According to DFT-r2SCAN, an N vacancy with added F near the interface of Si3N4 on the polar faces of GaN (3.9 Å into the GaN from interface 1, the Ga face, (0001), of GaN against Si3N4) (remark: one site in one model; the same calculation in HSE06 missed its lab check) has a thermodynamic charge-state transition energy (+2/0) from the valence band top of GaN of 1.95 eV.

At the DFT-HSE06 level, an Al vacancy near the interface of pseudomorphic Al0.5Ga0.5N on GaN(0001) (1.6 Å into the Al0.5Ga0.5N from interface 1, the Ga face, (0001), of GaN against Al0.5Ga0.5N, at a site bonded to 4 N) (remark: one site in one model; one charge is only metastable; the defect moves or rebonds away from this site; this method missed its lab check) shows a thermodynamic charge-state transition energy (+4/+3) from the valence band top of GaN of -0.03 eV, a conduction band minimum of GaN minus the (+4/+3) charge transition level of 3.24 eV, a thermodynamic charge-state transition energy (+4/+3) from the valence band top of Al0.5Ga0.5N of 0.30 eV and a conduction band minimum of Al0.5Ga0.5N minus the (+4/+3) charge transition level of 3.85 eV.

According to HISS, an O vacancy with added H near the interface of SiO2 on GaN(1-100) (0.7 Å into the amorphous SiO2 from interface 1) (remark: one site in one model; the passivant doesn't stay bonded at the defect; the same calculation in HSE06 missed its lab check) has a thermodynamic charge-state transition energy (+3/+1) from the valence band top of GaN of 0.73 eV.

According to HISS, a V_O–H pair near the Al2O3/GaN(0001) heterointerface (GaN(000-1)/a-Al2O3, N face, interface 2, distance 1.1 Å into a-Al2O3) (remark: one site in one model; one charge is only metastable; the passivant doesn't stay bonded at the defect; includes a wider rearrangement of the stack; its depth differs with its charge; the same calculation in HSE06 missed its lab check) has a thermodynamic charge-state transition energy (+1/0) from the valence band top of GaN of 4.18 eV.

According to DFT-HSE06, an N vacancy with 2 F atoms added near the interface between HfO2 and GaN(0001) (in the GaN, 1.5 Å away from interface 1 with HfO2, gallium face (0001)) (remark: one site in one model; a metastable level; this method missed its lab check) has a thermodynamic charge-state transition energy (0/-1) from the valence band top of GaN of 2.87 eV.

According to DFT-HSE06, missing O atom near the interface of an Al2SiO5 film on GaN(0001) (4.0 Å from interface 1 into the amorphous Al2SiO5, Ga-polar (0001) GaN/Al2SiO5 interface, site with 2 Al + 1 Si neighbours) (remark: one site in one model; a metastable level; a nearby site is lower; a lower state of another sort isn't counted; includes a wider rearrangement of the stack; this method missed its lab check) has a thermodynamic charge-state transition energy (+1/0) from the valence band top of GaN of 2.13 eV, a conduction band minimum of GaN minus the (+1/0) charge transition level of 1.08 eV, a trap energy E_T − E_V for the +1/0 transition, with respect to the a-Al2SiO5 valence band of 2.98 eV and a conduction band minimum of amorphous Al2SiO5 minus the (+1/0) charge transition level of 2.74 eV.

According to DFT-r2SCAN, gallium vacancy in the vicinity of the interface between a pseudomorphic Al0.25Ga0.75N layer and GaN(0001) (d = 1.0 Å from interface 1 into GaN, (0001) Ga-face of GaN abutting Al0.25Ga0.75N, NN: 4 N) (remark: one site in one model; the same calculation in HSE06 missed its lab check) has a thermodynamic charge-state transition energy (0/-1) from the valence band top of GaN of 0.94 eV, a thermodynamic charge-state transition energy (-1/-2) from the valence band top of GaN of 1.33 eV and a thermodynamic charge-state transition energy (-2/-3) from the valence band top of GaN of 1.74 eV.